Computed values

We ran rev-vdW-DF2 on triclinic Cu3AgAl3 in P1, No. 1 (remark: doubtful: it includes the strain energy of another functional's geometry) and found that its mixing energy relative to Ag4Al3 and Cu4Al3 in the R3 structure is 20.34 meV atom⁻¹.
We ran rev-vdW-DF2 on rhombohedral CuAg3Al3 in R3, No. 146 (remark: doubtful: it includes the strain energy of another functional's geometry) and found that its mixing energy relative to Ag4Al3 and Cu4Al3 in the R3 structure is 14.97 meV atom⁻¹.